| Formula | Space group | System | Theory | Remark | Result |
|---|---|---|---|---|---|
| aqueous cleavage of the Hf-O bond of Hf(OH)3-OTi(OH)3 (a cluster model of doped or mixed HfO2) by F⁻ | - | 3 additional explicit water molecules, 1 M etchant, pathway in which the metal first binds the incoming group | ωB97M-V/SMD//B3LYP-D4 | this method missed its lab check; includes the metal's uptake of water; the metal may hold too few waters; forms with a further bridge, which can be much lower, were left out | G_rel of the 1st TS (forming Hf–F bond, 25 °C, zero at separated reactants) -17.4 kJ/mol; relative Gibbs energy ΔG of the intermediate (bond uncleaved, incoming non-water group bound to the metal, 25 °C, separated reactants as zero) -76.6 kJ/mol; G_rel(TS2) at 25 °C (Hf–O bond rupture, isolated reactants = 0) -16.0 kJ/mol; product-complex free energy at 25 °C, referenced to the free reactants -48.6 kJ/mol |
| amorphous InGaZnO4 with 6.9 OH per nm² | - | band of the antisymmetric deformation of CH3 bonded to C (6 modes per cell) at the reacting site before the step O-H* + O-SiH2(NHtBu)* → (O)2SiH2* + tBuNH2 (earlier: SiH2(NHtBu)2 binds at O-H and loses NHtBu as tBuNH2), 1.2 nm² cell | r²SCAN+rVV10 | such values missed their lab check in r2SCAN+rVV10; one small patch, and a learned potential made the glass | harmonic wave number of the lowest-energy mode in the band 1461 cm-1; harmonic wavenumber of the highest mode in the band 1505 cm-1; band position in the harmonic approximation with the electric vector perpendicular to the surface 1499 cm-1; harmonic vibrational frequency (E ∥ surface) 1485 cm-1 |
| an extra W atom in amorphous Si3N4 | - | charge +4, mean over cells' lowest sites | r²SCAN | this method missed its lab check; a learned potential made the glass; the guest binds to a flaw of the glass in some cells | NN distance around W 1.96 Å |
| interstitial H in amorphous In-Al-Zn oxide (In:Al:Zn = 3:1:2) | - | - | r²SCAN | a learned potential made the glass; not checked against measurements; the RPA puts such levels lower in energy | between-sample standard deviation of the +1/-1 thermodynamic transition level, with each charge state at its energetically most favorable site and the -1 state restricted to the hydride 0.06 eV |
| clean Rh(100) surface after uptake of 10.5 H atoms/nm² | - | removal of one surface atom as Rh(g), surface area of 1.15 nm² per cell | RPBE//r²SCAN+rVV10 | not checked against measurements; an upper bound; r2SCAN+rVV10's magnetism here may be an artefact | lowest removal energy found among the sites, with any ligands supplied by the surface 5.47 eV |
| a-InGaZnO (In:Ga:Zn = 2:1:3) | - | In atom (bonded to 6 O; 3.78 Å from the defect) at an O vacancy (charge +2; the missing O was bonded to 2 In and 2 Zn; nearest metals Zn at 2.1 Å, In at 2.3 Å, In at 2.3 Å, Zn at 2.4 Å and Zn at 3.5 Å) | r²SCAN | not checked against measurements; a learned potential made the glass; without the cell's charged background, about 0.2 eV higher per unit of positive charge; with the core hole its sign may differ | initial-state In 1s binding energy relative to the average for indium in the defect-free film -0.44 eV; ΔEB(In 1s, initial state) with respect to the same site in the defect-free cell -0.10 eV |
| ZnEt2 adsorbed on fluorinated α-Al2O3(1-102), with 8.2 terminal F and 8.2 bridging F per nm² | - | undissociated, 0.82 molecules/nm² | r²SCAN+rVV10 | the surface is metastable, as it has a lower form; at best metastable, as a reacted form is lower in r2SCAN+rVV10 | shortest adsorbate-surface Zn(ads)···F(surf) contact (non-bonded) 2.71 Å |
| cubic Si | Fd-3m | Cd_Si at the perfect screw dislocation, Burgers vector 1/2⟨110⟩, line along ⟨110⟩, core structure: glide set, reconstructed with a double period, one defect per 15.4 Å of line | r²SCAN | this method missed its lab check | binding energy to the dislocation (positive = attractive) at a Fermi level 0.21 eV above the VBM 1.38 eV; binding energy to the dislocation (positive = attractive) at a Fermi level 0.57 eV above the VBM 1.13 eV |
| Zn2SnO4 (P4122) containing 7.7×10²⁰ cm⁻³ substitutional Ce on Sn sites (6.25% site fraction) | - | neutral dopants on a regular lattice, r2SCAN cell of the dopant-free crystal, SOC off | r²SCAN | not checked against measurements | doping-induced valence band edge shift (aligned at the host cores) 0.002 eV; retained spectral weight at the valence band maximum (VBM) 98 %; Ce character of the VBM 0.6 %; CBM energy of the doped crystal relative to the pristine CBM, after alignment at the host cores 0.101 eV; conduction-band-edge spectral weight after doping 94 %; proportion of the CBM wavefunction residing on Ce 0.7 % |
| a Ga vacancy with added 3 H near the interface of Al2O3 on As-terminated In0.5Ga0.5As(001) | - | 5.4 Å into the In0.5Ga0.5As from interface 1, the upper As-terminated (001) face of In0.5Ga0.5As against Al2O3 | HSE | one site in one model | net spin moment of the cell at charge 0 0.00 Bohr magnetons |
| IrO2 | P42/mnm | Ge migration by the interstitial mechanism | r²SCAN | - | net atomic charge of Ge from Bader analysis, lowest-energy state 2.23 e; local magnetic moment on Ge in the most stable configuration 0 Bohr magnetons; relaxation volume Ω_rel of the lowest-energy state 13.5 Å3; minimum Ge-O distance in the ground state 1.73 Å |
| hydroxylated m-ZrO2(-111) with 2.3 terminal OH, 2.3 bridging OH and 2.3 H2O per nm² | - | surface Zr atom (bonded to 6 O and H; 2.0 Å below the adsorbate-free surface's top heavy atom) beside the adsorbed product of the step O-H* + SiH3(NiPr2) → O-SiH3* + HNiPr2, adsorbate coverage of 0.75 per nm² | PBEsol ΔSCF on r²SCAN+rVV10 geometries | its lab check passed, but had no case like this; the product may have lower forms; less sure for a transition metal in a compound | Zr 3d5/2 chemical shift referenced to the substrate's own Zr 3d5/2 line 0.19 eV |
| tetragonal TaP (tantalum phosphide) | I41md | free-standing (001) nanofilm (thickness 0.57 nm), 4 atomic layers thick, inequivalent surfaces, Ta-terminated top covered by an ordered hydrogen overlayer at 9 atoms nm⁻², T = 300 K, current ∥ the more conductive in-plane ⟨100⟩ axis | PBEsol + non-self-consistent spin-orbit coupling on rescaled r²SCAN geometries | not checked against measurements; the relaxation wasn't fully converged; functionals differ widely on its moments | ballistic conductance per unit width at E − EF = -0.2 eV 4.67 G₀/nm; ballistic conductance per unit width at E − EF = -0.1 eV 4.94 G₀/nm; ballistic conductance per unit width at E − EF = +0.1 eV 4.15 G₀/nm; ballistic conductance per unit width at E − EF = +0.2 eV 3.10 G₀/nm |
| reaction SiH3CH3* → CH3* + SiH3* on Ni/Si-terminated NiSi(111) precovered with 1.3 iPr-amd per nm² | - | 1.54 nm² cell, iPr-amd: N,N'-diisopropylacetamidinate | rev-vdW-DF2 | this method missed its lab check on clean surfaces' barriers; only an estimate, as no saddle converged | activation energy of the reverse reaction from the separately adsorbed products 2.10 eV; ETS − E(gas-phase reactant) 0.78 eV |
| o-HfO2 | Pca21 | O_i–O_i, charge +1, spin 1/2, about C1 symmetry, nucleus: Hf with 8 O at 1.99 to 2.28 Å, 2.97 Å from the atom with the most spin | HSE | this charge is never the stable one; the electron may be partly the host's own | N↑ − N↓ in the atom's Voronoi cell 0.001 electrons; local p-channel spin population (PAW-sphere projection) 0.001 electrons; d-orbital spin population in the atom's PAW sphere -0.001 electrons |
| ordered Hf0.5Zr0.5O2 | Pc | N_O–Al_Hf, polar orthorhombic phase, Hf and Zr in alternate (001) planes, charge +3, at a 3-fold site of O, C1 symmetry, local vibrational mode: the 2nd highest of 2, an asymmetric O-N-O stretch | r²SCAN | - | proportion of the vibrational mode's kinetic energy localised on the nitrogen of the defect 0.60; squared amplitude of the normalised mass-weighted eigenvector on one O atom at a distance of 1.35 Å from the defect N 0.21; squared amplitude of the normalised mass-weighted eigenvector on one O atom at a distance of 1.34 Å from the defect N 0.14 |